DFT results

1. interstitial H near the interface of HfO2 on GaN(0001), 1.3 Å into the amorphous HfO2 from interface 1, the Ga face, (0001), of GaN against HfO2, bonded to 1 O at charge +1, bonded to 2 Hf at charge -1: TASK (remark: one site in one model; a metastable level in HSE06; includes a wider rearrangement of the stack; the H stays a proton, with its electrons on the stack's own atoms; not converged with the cell's size; the same calculation in HSE06 missed its lab check) 0/-1 trap level above the GaN valence band edge 1.35 eV